InGaZnO₄ (amorphous, bare surface), C atom (in C9H17N2Zr; bonded to H, 2 C and Zr; one of 5 alike) of reacted ZrCp(NMe2)3 (split into C9H17N2Zr (on O and Zn) and C2H6N (on Ga)), surface concentration Γ = 0.86 nm⁻² / HSE06 ΔSCF on r²SCAN+rVV10 geometries (remark: not checked against measurements; one small patch, and a learned potential made the glass; other products may be lower) / core-level C 1s binding-energy shift (relative to C bonded to H, 2 C and Zr in gaseous ZrCp(NMe2)3): 1.48 eV
bare Rh(111), C atom (in CH3Zn; bonded to 3 H and Zn) of reacted ZnMe2 (split into CH3Zn (on Rh) and CH3 (on Rh)), coverage 1.01 per nm² / RPBE ΔSCF on r²SCAN+rVV10 geometries (remark: not checked against measurements; other products may be lower; a charge-transfer final state, so the main line may lie higher) / core-level C 1s binding-energy shift (relative to C bonded to 3 H and Zn in gaseous ZnMe2, after adding the adsorbate-free surface's work function): -1.64 eV
bare Ru(0001), C atom (bonded to 3 H and Al, and to Ru of the surface; one of 2 alike) of intact adsorbed AlMe2Cl, coverage 0.99 per nm² / PBEsol ΔSCF on r²SCAN+rVV10 geometries (remark: not checked against measurements; at best metastable, as a reacted form is lower) / C 1s core-electron binding energy shift (ΔCEBE) relative to C attached to 3 H and Al in an isolated (CH3)2AlCl molecule, once the adsorbate-free surface's work function is added: -1.36 eV
low-cristobalite SiO₂ (101) facet terminated by single silanols at 4.9/nm², C atom (in a molecule with no bond to the surface; bonded to H and 2 C; one of 5 alike) of intact adsorbed SiPh(OMe)3, surface concentration Γ = 0.61 nm⁻² / PBEsol ΔSCF on r²SCAN+rVV10 geometries (remark: not checked against measurements) / core-level C 1s binding-energy shift (relative to C bonded to H and 2 C in gaseous SiPh(OMe)3, 1.39 and 1.39 Å from its heavy neighbours): 0.74 eV